[DFT (LDA)] Y,Nb-codoped polar orthorhombic HfO2 (Pca2₁) with 6.25% Y and 6.25% Nb on the cation sites, (001) thin film, in-plane biaxial strain -2%, one Hf28Y2Nb2O64 quasirandom supercell, homogeneous ferroelectric switching with the path passing through the tetragonal polymorph (remark: the same calculation in r2SCAN+rVV10 missed its lab check; real films switch at far lower fields): ideal coercive field from the steepest point of the switching energy profile, forward = 15.5 MV/cm, Ec,int from the path's maximum slope, backward direction = 16.5 MV/cm
[rev-vdW-DF2] CH3CH2OH on (CH3)3CN/Mo(110) at a precoverage of 2.9 (CH3)3CN/nm², A = 1.75 nm² (remark: this method missed its lab check on clean surfaces): adsorption energy (negative values indicate binding) = -0.62 eV
[rev-vdW-DF2] out-diffusion of H at the ε-TaN(10-11) surface terminated by N, 1.2 H atoms/nm², from the lowest-energy site at a depth of 2.15–4.3 Å to the lowest-energy site within 2.15 Å below the surface (remark: not checked against measurements; the saddle leads to a state with a displaced host atom; not the effective barrier, as the route passes a lower minimum that would trap the atom): energy of the saddle point relative to the starting site, without zero-point energy = 1.14 eV
[LAK on r2SCAN geometries] In-Ga-Zn oxide (amorphous, 1:3:6 metal atomic ratio), O atom (neighbours Ga at 1.82 Å (which has 3 O), Ga at 1.87 Å (4 O), Zn at 2.04 Å (4 O); 1.71 Å from the defect) at an O vacancy holding one H (charge 0; as H on metal; the missing O was bonded to 2 Ga and 1 Zn; nearest metals Ga at 1.7 Å, Zn at 2.0 Å, Ga at 2.3 Å, Zn at 3.2 Å and Ga at 3.3 Å) (remark: a learned potential made the glass; this form is never the stable one in HSE06): Ns↑ − Ns↓ in the atom's PAW sphere = 0.004 electrons, atomic p spin population (PAW sphere) = 0.061 electrons